Computed values

rhombohedral CsLi$_2$Sb [R$\bar{3}$m, #166] by HSE -> energy of formation -0.66 eV per atom
orthorhombic MgHg$_4$STe$_4$ [Imm2, #44], -1% uniaxial strain along [001] by GGA-PBEsol -> volume 31.9 Å³ per atom
tetragonal Ca$_2$EuZn$_2$Ga [I4/mmm, #139] by PET-OMat-S (machine-learned potential) -> shear modulus (Hill average) 22.91 GPa, Young's modulus (Hill average) 56.05 GPa, highest zone-centre vibration of the computed cell 179.7 cm⁻¹, energy of mixing from Ca3Zn2Ga and Eu3Zn2Ga in the P4/mmm structure -2.045 meV/atom, Poisson's ratio (Hill average) 0.223, longitudinal speed of sound in a polycrystal 3.698 km/s
rhombohedral MgZnSSe [R3m, #160], -1.6% biaxial strain in the (10-10) plane by optB86b-vdW+U -> volume 22.3 Å³ per atom
B2 RhIn, +1.6% biaxial strain in the (110) plane, other dimensions held by PET-OMat-S (machine-learned potential) (remark: without LO-TO splitting) -> top optical phonon 156 cm⁻¹
monoclinic Au$_3$CuAg$_2$ [C2/m, #12], +1.5% uniaxial strain along [010] by EAM (force field) -> volume 16.1 Å³ per atom
rhombohedral GeSi$_3$ [R$\bar{3}$, #148] by LDA -> density of states within about 0.2 eV of the Fermi level 0.117 states/eV per atom
MgSnSeO6 [P312] by LDA -> elastic constant C33 171.4 GPa, elastic constant C44 47.73 GPa, Poisson's ratio (Hill average) 0.290, longitudinal speed of sound in a polycrystal 6.377 km/s, transverse speed of sound in a polycrystal 3.468 km/s, elastic Debye temperature 522.7 K